Computed values

| Formula | System | Functional | Shortest nonbonded distance from adsorbate O to surface Cl [Å] | Largest change in O-O bond length on adsorption [Å] |
|---|---|---|---|---|
| O2 on chlorinated α-Al2O3(0001) whose surface carries 5.1 terminal Cl and 5.1 bridging OH groups per square nanometre | intact molecule, surface coverage 0.73 nm^-2 | r2SCAN+rVV10 | 3.49 | 0.000 |